{"compound": "Cu2InAlO4(11-20) surface", "space_group": "R-3m, #166", "system": "4.6 Å film", "method": "DFT-PBE", "E_vac − E_VBM [eV]": 4.47}
{"compound": "rock-salt PbS", "space_group": "Fm-3m", "system": "(001) surface, 5.9 Å film", "method": "DFT-HSE06", "E_vac − E_VBM [eV]": 4.64, "experiment": "PbS (Fm-3m): ionisation energy = 5 eV (photoemission threshold)"}
{"compound": "GaAlS3(001) surface", "space_group": "C2/m, #12", "system": "13.8 Å film", "method": "DFT-PBE", "E_vac − E_VBM [eV]": 6.49}
{"compound": "SiS2", "space_group": "P21/c", "system": "sheet, 1 layer", "method": "r2SCAN+rVV10", "E_vac − E_VBM [eV]": 6.81}
{"compound": "ordered Hf0.5Ti0.5S2", "space_group": "P2/m, #10", "system": "ultrathin sheet, 2 layers", "method": "PBE+D3(BJ)", "E_vac − E_VBM [eV]": 6.02}
{"compound": "2H-germanium(10-11) surface", "system": "10.9 Å film, hydrogen-capped", "method": "DFT (LDA)", "E_vac − E_VBM [eV]": 4.06}
{"compound": "4H-SiC", "space_group": "P63mc", "system": "(10-10) surface, 10.7 Å film, hydrogen-capped", "method": "DFT-HSE06", "E_vac − E_VBM [eV]": 5.64}
{"compound": "CdS (cadmium(II) sulfide)", "system": "slab model of the (11-20) surface, about 8 Å thick, with Te for the outermost S", "method": "DFT-r2SCAN", "E_vac − E_VBM [eV]": 5.96}
{"compound": "ferroelectric LiNbO3", "space_group": "R3c", "system": "(11-20) surface, 7.7 Å film", "method": "PBE0@PBE", "E_vac − E_VBM [eV]": 8.71}
{"compound": "LiAg3Cl4(100) surface", "space_group": "C2/m, #12", "system": "6.4 Å film", "method": "DFT-PBE", "E_vac − E_VBM [eV]": 5.90}
{"compound": "2H-gallium(III) phosphide(10-10) surface", "system": "13.4 Å film", "method": "HSE06@PBE", "E_vac − E_VBM [eV]": 5.67, "experiment": "GaP (F-43m): ionisation energy = 6 eV (approximate)"}
{"compound": "GaAlB2N4(11-20) surface", "space_group": "P3m1, #156", "system": "4.3 Å film", "method": "DFT (LDA)", "E_vac − E_VBM [eV]": 5.22}
{"compound": "GaAlNP", "space_group": "P3m1", "system": "(11-20) surface, 3.5 Å film", "method": "DFT (LDA)", "E_vac − E_VBM [eV]": 5.68}
{"compound": "As2Se3 (arsenic(III) selenide)", "space_group": "C2/m, #12", "system": "ultrathin sheet, 1 layer", "method": "revTPSS", "E_vac − E_VBM [eV]": 5.12}
{"compound": "Y2Sc3AlN6(010) surface", "space_group": "C2/m, #12", "system": "14.6 Å film", "method": "rVV10", "E_vac − E_VBM [eV]": 3.21}
{"compound": "ordered Mg0.5Zn0.5Cl2", "space_group": "P2/m, #10", "system": "ultrathin sheet, 1 layer", "method": "DFT-HSE06", "E_vac − E_VBM [eV]": 8.90}
{"compound": "ordered W0.5Mo0.5O3", "space_group": "Pm, #6", "system": "ultrathin sheet, 2 layers", "method": "HSE06@PBE", "remark": "doubtful", "E_vac − E_VBM [eV]": 8.76}
{"compound": "In2NAs(11-20) surface", "space_group": "P3m1, #156", "system": "5.8 Å film", "method": "revPBE", "E_vac − E_VBM [eV]": 4.70}
{"compound": "zinc-blende SiGe", "space_group": "F-43m", "system": "(110) surface, 7.9 Å film, hydrogen-capped", "method": "DFT-r2SCAN", "E_vac − E_VBM [eV]": 4.71}
{"compound": "CaSiGe", "space_group": "R3m", "system": "(11-20) surface, 9.7 Å film", "method": "DFT-PBEsol", "E_vac − E_VBM [eV]": 3.29}
{"compound": "AlN (aluminum nitride)", "space_group": "F-43m, #216", "system": "(110) surface, 4.6 Å film", "method": "DFT-r2SCAN", "E_vac − E_VBM [eV]": 5.32, "experiment": "AlN (P63mc): ionisation energy = 9.5 eV (air-exposed epitaxial film, unchanged after sputter and anneal, synchrotron ARUPS)"}
{"compound": "Be3ZnS2Se2(11-20) surface", "space_group": "R3m, #160", "system": "5.4 Å film", "method": "WC", "E_vac − E_VBM [eV]": 6.12}
{"compound": "ordered PbTe0.5S0.5(11-20) surface", "space_group": "R-3m, #166", "system": "4.4 Å film", "method": "DFT-PBE", "E_vac − E_VBM [eV]": 4.78}
{"compound": "ordered Sn0.25Si0.25Ge0.5(11-20) surface", "space_group": "R3m, #160", "system": "8.4 Å film, hydrogen-capped", "method": "optB86b-vdW", "E_vac − E_VBM [eV]": 4.71}